DFT results

[r2SCAN+U] lithium manganese oxide (LiMn2O4) (#74): mass per unit volume = 4.26 g cm⁻³, energy above the lowest-energy combination of other phases = 3 meV atom⁻¹; vs experiment: LiMn2O4 (spinel, Fd-3m): density = 4.1 g/cm³
[r²SCAN] SrLaTiMoO6 (Pc): mass per unit volume = 6.18 g cm⁻³, energy above the lowest-energy combination of other phases = 35 meV atom⁻¹, E_coh = 6.44 eV per atom
[r²SCAN] BaCsS6Ta2 (#164): mass per unit volume = 5.37 g cm⁻³, E_coh = 5.21 eV per atom, electronic DOS g(EF) = 0.017 per eV per atom
[r²SCAN] BaH8Ru (#97): mass per unit volume = 3.93 g cm⁻³, energy above the lowest-energy combination of other phases = -26 meV atom⁻¹, E_coh = 3.03 eV per atom
[GGA-PBE] H3KSr (#129): mass per unit volume = 2.38 g cm⁻³, energy above the lowest-energy combination of other phases = 50 meV atom⁻¹, E_coh = 2.21 eV per atom
[r²SCAN] CaCu3Na2O6 (#2): mass per unit volume = 4.40 g cm⁻³, E_coh = 4.17 eV per atom
[r²SCAN] Eu2F3H (#189): mass per unit volume = 6.86 g cm⁻³, energy above the lowest-energy combination of other phases = 18 meV atom⁻¹, E_coh = 4.78 eV per atom
[r²SCAN] B6Re2Ta (#166), without spin polarization: mass per unit volume = 12.27 g cm⁻³, E_coh = 7.20 eV per atom, electronic DOS g(EF) = 0.19 per eV per atom